First-principles data

| Formula | Functional | Remark | Glass-limit thermal conductivity at 300 K from Cahill's formula [W/mK] | Cahill–Pohl κ_min in the high-temperature limit [W/mK] | Longitudinal sound velocity vl [km/s] | Transverse sound velocity [km/s] |
|---|---|---|---|---|---|---|
| As₀.₂₁Sb₀.₁₆Te₀.₁₃Se₀.₅ glass | r2SCAN+rVV10 | a learned potential made the glass; its conductivities tend to be high | 0.26 | 0.26 | 2.22 | 1.19 |
| Si₀.₄₆Se₀.₅₄ glass | r2SCAN+rVV10 | a learned potential made the glass; its conductivities tend to be high | 0.40 | 0.41 | 3.23 | 1.87 |